DFT results

DFT-PBEsol predicts that rhombohedral BeZn4S5 [#160] has a volume of 18.2 Å3/atom.
DFT-PBEsol predicts that a Ta-on-Ti substitution (Ta_Ti) in tetragonal TiNb2Ga2 [#127] (1-in-6 replacement) has a density of states within about 0.4 eV of the Fermi energy of 0.695 states/eV per atom.
DFT-PBEsol gives a neutral Zr vacancy defect (Vac_Zr) in tetragonal Mg3ZrIr4 [#123] (32 atoms/cell) a density of states within about 0.4 eV of the Fermi energy of 0.600 states/eV per atom.
r2SCAN-L gives cubic BaSiF6(1 1 0) surface [#225] (12.1 Å thick film) a computed Eg of 5.48 eV.
PET-OMat-S+D3(BJ) (machine-learned potential) gives a nanosheet of 4H-AgI (1-layer slab) a cleavage energy Ecl of 0.27 J/m2.
PET-OMat-S (machine-learned potential) predicts that the (110) surface of Nb2CrMn [Fm-3m] (10.8 Å film) has a specific surface energy of 2.42 J/m2.
OFR2 gives tetragonal MgHf3Pd12 [#123] (remark: doubtful) a density of states within about 0.4 eV of the Fermi energy of 0.400 states/eV per atom.
DFT-PBEsol gives cubic LaNiBi(1 1 0) surface [#216] (11.7 Å thick film) a VBM depth below vacuum of 3.44 eV.
DFT (r2SCAN) predicts that a S-on-P substitution (S_P) (site 4 of 8) in orthorhombic TlP5 [#26] (1-in-20 replacement) has a lattice parameter along the a axis of 6.521 Å, a lattice parameter b of 7.120 Å, a c-axis length of 12.27 Å, a mean distance between the dopant and its 2 nearest neighbours of 2.164 Å and a relative variation of the volume per atom of -0.394 %.
TPSS predicts that a neutral Ta vacancy defect (Vac_Ta) in rhombohedral TaSe2H [#160] (28 atoms/cell) (remark: doubtful) has a cell spin magnetic moment of 0.018 μ_B and a maximum site-projected spin moment of 0.229 μ_B.
DFT-PBEsol gives a (010) thin film of ScAlO3 (slab thickness of about 8 Å, indexed in the ordered cell, Sc atoms nearest the surface replaced with In) an average nearest-neighbor distance of 1.828 Å, a height difference Δz between the highest and lowest atoms of 6.718 Å and a distance from a substituted site to the nearest host atom in the film of 2.062 Å.
PET-OMat-S (machine-learned potential) gives LaRhGa4Ge2 [P4/mmm] a bulk modulus B0 of 78 GPa.